[HSE06 ΔSCF on r2SCAN+rVV10 geometries] clean (0001) face of Al2O3 in the alpha phase, Si atom (bonded to 3 O of the surface) of reacted SiCl2 (split into Si (on O) and 2 × Cl (on Al)), coverage 0.73 per nm² (remark: not checked against measurements; other products may be lower): core-level Si 2p3/2 binding-energy shift (relative to Si bonded to 2 Cl in gaseous SiCl2) = -2.96 eV
[PBEsol ΔSCF on r2SCAN+rVV10 geometries] bare (110)-oriented tantalum surface, Si atom (in F3Si; bonded to 3 F, and to Ta of the surface) of reacted SiF4 (split into F3Si (on Ta) and F (on Ta)), coverage 0.81 per nm² (remark: not checked against measurements; other products may be lower): core-level Si 2p3/2 binding-energy shift (relative to Si bonded to 4 F in gaseous SiF4, after adding the adsorbate-free surface's work function) = -5.02 eV
[RPBE ΔSCF on r2SCAN+rVV10 geometries] bare Co(0001), Si atom (in SiH; bonded to H, and to 3 Co of the surface) of the adsorbed product of the step SiH3* → SiH2* + H* (earlier: SiH4 dissociates at its bond to H), coverage 1.19 per nm² (remark: not checked against measurements; the product may have lower forms): core-level Si 2p3/2 binding-energy shift (relative to Si bonded to 4 H in gaseous SiH4, after adding the adsorbate-free surface's work function) = -2.96 eV
[HSE06 ΔSCF on r2SCAN+rVV10 geometries] bare monoclinic HfO2(-111), Si atom (bonded to H and 3 C) of intact adsorbed SiHMe3, coverage 0.76 per nm² (remark: not checked against measurements): core-level Si 2p3/2 binding-energy shift (relative to Si bonded to H and 3 C in gaseous SiHMe3) = 0.09 eV
[PBEsol ΔSCF on r2SCAN+rVV10 geometries] hydroxylated wurtzite ZnO(0001), with 5.6 bridging OH per nm², Si atom (in Cl2HSi; bonded to H and 2 Cl, and to O of the surface) of reacted SiHCl3 (split into Cl2HSi (on O) and Cl (on Zn)), coverage 0.92 per nm² (remark: not checked against measurements; the slab has an unscreened polarization field; other products may be lower): core-level Si 2p3/2 binding-energy shift (relative to Si bonded to H and 3 Cl in gaseous SiHCl3) = -3.78 eV
[HSE06 ΔSCF on r2SCAN+rVV10 geometries] clean β-Si3N4(0001) surface, Si atom (bonded to H and 3 Cl, and to N of the surface) of intact adsorbed SiHCl3, coverage 0.67 per nm² (remark: not checked against measurements; the surface is metastable, as it has a lower form; at best metastable, as a reacted form is lower; less sure, as electrons probably drifted into a level that the hole pulls down): core-level Si 2p3/2 binding-energy shift (relative to Si bonded to H and 3 Cl in gaseous SiHCl3) = 0.01 eV
[r2SCAN ΔSCF on r2SCAN+rVV10 geometries] clean CoSi2(111) surface with Si–Co–Si trilayer termination, Si atom (bonded to 3 H and N) of intact adsorbed SiH3(NMe2), coverage 0.91 per nm² (remark: not checked against measurements; at best metastable, as a reacted form is lower): core-level Si 2p3/2 binding-energy shift (relative to Si bonded to 3 H and N in gaseous SiH3(NMe2), after adding the adsorbate-free surface's work function) = -0.14 eV, initial-state part of the Si 2p3/2 shift (relative to Si bonded to 3 H and N in gaseous SiH3(NMe2), after adding the adsorbate-free surface's work function) = 2.06 eV, final-state (screening) part of the Si 2p3/2 shift (relative to Si bonded to 3 H and N in gaseous SiH3(NMe2), after adding the adsorbate-free surface's work function) = -2.20 eV